{"compound": "O9 Sr4 Ta2", "space_group": "P-3c1, trigonal", "system": "point defect V_{O}", "method": "r2SCAN, against HSE06's band edges", "O vacancy's donor level below the conduction-band bottom [eV]": 1.77, "defect's deepest level, from the nearer band edge [eV]": 2.64, "defect's acceptor level, above the valence-band top [eV]": 5.24}
{"compound": "Ga1 O1", "space_group": "Imm2, orthorhombic", "system": "point defect V_{O}", "method": "r2SCAN, against HSE06's band edges", "O vacancy's donor level below the conduction-band bottom [eV]": 2.33, "defect's deepest level, from the nearer band edge [eV]": 0.48}
{"compound": "Bi1 La1 O3", "space_group": "R3c, rhombohedral", "system": "point defect V_{O}", "method": "r2SCAN, against HSE06's band edges", "O vacancy's donor level below the conduction-band bottom [eV]": 1.98, "defect's deepest level, from the nearer band edge [eV]": 1.98, "defect's acceptor level, above the valence-band top [eV]": 2.97}
{"compound": "Ge2 Lu2 O7", "space_group": "C2/m, monoclinic", "system": "point defect V_{O}", "method": "r2SCAN, against HSE06's band edges", "O vacancy's donor level below the conduction-band bottom [eV]": 2.80, "defect's deepest level, from the nearer band edge [eV]": 2.80, "defect's acceptor level, above the valence-band top [eV]": 4.93}
{"compound": "Sr2LaBiO6", "space_group": "P21/c", "system": "O vacancy", "method": "r2SCAN, against HSE06's band edges", "O vacancy's donor level below the conduction-band bottom [eV]": 1.44, "defect's deepest level, from the nearer band edge [eV]": 1.53}
{"compound": "O6 Rh1 Sc3", "space_group": "R-3, rhombohedral", "system": "point defect V_{O}", "method": "r2SCAN, against HSE06's band edges", "O vacancy's donor level below the conduction-band bottom [eV]": 2.49, "defect's deepest level, from the nearer band edge [eV]": 1.37}
{"compound": "ordered In0.5Ga1.5O3", "space_group": "P-1, triclinic", "system": "point defect V_{O}", "method": "r2SCAN, against HSE06's band edges", "O vacancy's donor level below the conduction-band bottom [eV]": 1.20, "defect's deepest level, from the nearer band edge [eV]": 1.20}
{"compound": "Mg2GeO4", "space_group": "Fd-3m", "system": "O vacancy", "method": "r2SCAN, against HSE06's band edges", "O vacancy's donor level below the conduction-band bottom [eV]": 2.63, "defect's deepest level, from the nearer band edge [eV]": 2.59}